LDA predicts that Ca2CuAu [Cmmm] has a density of states within about 0.4 eV of the Fermi energy of 0.615 states/eV per atom.

r²SCAN+D3(BJ) gives Ba2MgH6 [P-3m1, #164] a calculated VBM–CBM gap of 3.4 eV.

PBEsol gives the Se_Pb (q = 0) defect in MgPb2S2Se [P-3m1, #164] (pure-element reservoirs, 24-atom supercell) a formation energy E_f of 2.2 eV.

PBEsol predicts that the Va_Cl (q = 0) defect (site 3 of 4) in Li3CuCl4 [R3m, #160] (pure-element reservoirs, 32-atom supercell) has a formation energy E_f of 4.6 eV.

vdW-DF3-opt1 predicts that the Ti_Co (q = 0) defect in Ti2CoAl2 [I4mm, #107] (25 atoms/cell) has a density of states within about 0.4 eV of the Fermi energy of 0.890 states/eV per atom.

r²SCAN-L gives the Pb_Al defect (next to 6 Al, 2 Cu and 6 Ru) in Ru5CuAl6 [C2/m, #12] (substituted fraction x = 1/12) a density of states within about 0.4 eV of the Fermi energy of 0.479 states/eV per atom.

HSE06 gives a neutral Sc vacancy (site 2 of 2) in Sc6ZnSe5 [C2/m] (36-atom cell, from the pure elements) (remark: doubtful: it includes the strain energy of another functional's geometry) a formation energy E_f of 1.5 eV.

PBEsol gives Cd2ZnS3 [Cm, #8] an E_onset (α = 10 μm⁻¹) of 2.926 eV, a reflectance at 589 nm of 21.29 %, an index of refraction n for 589 nm light of 2.690, a 589 nm extinction coefficient of 0.234, an index of refraction n for 193 nm light of 2.022 and a 193 nm extinction coefficient of 1.846.